Calculated properties

| Formula | Case | Method | Remark | Band composition (share of the assigned motion) [%] |
|---|---|---|---|---|
| alpha-cristobalite SiO₂ (101) surface carrying 4.9 × 10¹⁴ single silanols/cm² | band of the bend of OH bonded to Ge (the higher in wavenumber of 2 such; one mode per cell) at the reacting site after the step Ge-O-H* + Hf(NMe2)4 → Ge-O-Hf(NMe2)3* + HNMe2 (earlier: GeCl4 binds at O-H and loses Cl as HCl, then H2O replaces the grafted group's Cl with OH, releasing HCl (three times)), 1.6 nm² cell | r²SCAN+rVV10 | the product may have lower forms | 77 |